Compound & Symmetry & Theory & Result \\
\hline
NdSm$_{2}$Tb$_{5}$ & Pbam, No. 55 & DFT-r2SCAN & average QTAIM atomic volume of Nd 33.5 Å³; average QTAIM atomic volume of Sm 32.6 Å³; average QTAIM atomic volume of Tb 32.8 Å³ \\
Ag2Au2Zn & C2/c & DFT-r2SCAN & average QTAIM atomic volume of Ag 16.1 Å³; average QTAIM atomic volume of Au 19.6 Å³; average QTAIM atomic volume of Zn 12.5 Å³ \\
Sc2VO4(AsO4) & I-4m2 & DFT-r2SCAN & average QTAIM atomic volume of Sc 8.3 Å³; average QTAIM atomic volume of V 7.3 Å³; average QTAIM atomic volume of As 7.5 Å³; average QTAIM atomic volume of O 13.5 Å³ \\
SrPdZn$_{11}$ & C2/m, No. 12 & DFT-r2SCAN & average QTAIM atomic volume of Sr 17.9 Å³; average QTAIM atomic volume of Pd 19.0 Å³; average QTAIM atomic volume of Zn 15.5 Å³ \\